First-principles data

formula; case; method; remark; result
single Zn impurity in carbon-doped silicon oxide (SiCOH) with 25% CH2 bridging; charge q = +2, E_F − E_VBM = E_g/2, mean of the per-cell minimum-energy sites; r²SCAN; "not checked against measurements; the glass is a bond-switching model"; "E_sol (ref. bulk Zn) 4.13 eV; formation energy with μ_Zn set to the energy of an isolated Zn atom 2.65 eV"
amorphous InGaZnO4 (cooled at 3 K/ps); "H atom (neighbours Zn at 1.82 Å (which has 4 O), In at 2.01 Å (5 O), In at 2.37 Å (5 O); nearest O at 2.34 and 2.50 Å) at interstitial H (charge -1; as H on metal; nearest metals Zn at 1.8 Å, In at 2.0 Å, In at 2.4 Å, Ga at 2.7 Å and Ga at 2.7 Å)"; HSE06 on r2SCAN geometries; "such values missed their lab check, which had only other elements; a learned potential made the glass; usually not the lowest form at this charge"; "²H quadrupole coupling C_Q (eQV_zz/h) 0.038 MHz; η (EFG) 0.23"